Computed values

With GGA-PBEsol, we obtain for CrMn5 (space group Amm2) a density of 8.616 g/cm³, a mean distance to the nearest neighbour of 2.434 Å, a lattice constant a of 4.012 Å, a lattice constant b of 2.452 Å, a lattice constant c of 12.80 Å and a mean distance from Mn to its 12 nearest neighbours of 2.455 Å. With MACE-MPA-0+D3(BJ) (machine-learned potential), we obtain for Mg4CdHgSe6 (space group P1) a bulk modulus of 48 GPa. With HSE, we obtain for mercury substituting for aluminum (HgAl) in Heusler AlCu2Ti (1 in 8) (remark: doubtful: it includes the strain energy of another functional's geometry) a substitution energy of 0.97 eV. With DFT-LDA, we obtain for tellurium substituting for phosphorus (TeP) in In4N2PAs (space group P3m1, #156) (1 in 4) a density of states within about 0.4 eV of the Fermi level of 0.116 states/eV per atom. With MACE-MPA-0+D3(BJ) (machine-learned potential), we obtain for ZnAl4As4Se (space group R3m) (remark: without LO-TO splitting) a top optical phonon of 364 cm⁻¹. With r²SCAN, we obtain for a neutral C vacancy (site 4 of 6) in Cr3WMo2C6 (space group P3m1) (48-atom cell, from the pure elements) a defect formation energy of 1.96 eV. Calculations on a neutral indium-site vacancy (VIn) (site 2 of 3) in ordered In0.375Al0.625P0.125As0.875 (space group Pm, #6) (32-atom cell, from the pure elements) with HSE (remark: doubtful: it includes the strain energy of another functional's geometry) yield a defect formation energy of 4.17 eV. Calculations on ordered CsMg0.5Cd0.5Sb0.25As0.75 (space group Fmm2, #42) with GGA-PBEsol yield a longitudinal speed of sound in a polycrystal of 2.780 km/s, a transverse speed of sound in a polycrystal of 1.673 km/s and an elastic Debye temperature of 174.1 K. Calculations on a (0001)-oriented film of Zn3Ag3Mg (about 9 Å thick (on the ordered crystal's own axes), with Hg for the outermost Ag) with vdW-DF yield a computed band gap of 0.00 eV. With HSE, we obtain for the (010) Ga2S3 surface (space group Cm, #8) (5.5 Å film) a computed smallest direct gap of 2.321 eV. In the lab, bulk Ga2S3 (Cc) shows a band gap of 2.8 eV. With PET-OMat-S (machine-learned potential), we obtain for a neutral vanadium-on-actinium antisite defect in VZn2AcN4 (space group I-42m, #121) (32-atom cell, from the pure elements) (remark: doubtful) a defect formation energy of 2.97 eV. Calculations on As substituting for Se (site 5 of 5) in Mg2Cd4Se5Te (space group P1) (1 in 20) with r²SCAN yield a computed widest gap near the Fermi level of 1.278 eV and a computed gap between filled and empty levels of 0.000 eV. Calculations on Sn substituting for Pd in PdIn (space group Pm-3m) (1 in 16) with optB86b-vdW yield a density of states within about 0.4 eV of the Fermi level of 0.339 states/eV per atom. With r2SCAN+rVV10, we obtain for a neutral Zr vacancy in Hf2Zr2Co2In5 (space group P2/m) (33-atom cell, from the pure elements) a defect formation energy of 2.79 eV. Calculations on the (100) surface of ScRhPtSn (space group I-4m2) (8.4 Å film) with r²SCAN yield a work function of 4.04 eV. Calculations on silver substituting for rhodium (AgRh) (site 1 of 2) in RhNb (space group Pmma, #51) (1 in 12) with GGA-PBEsol yield a density of states within about 0.4 eV of the Fermi level of 0.861 states/eV per atom.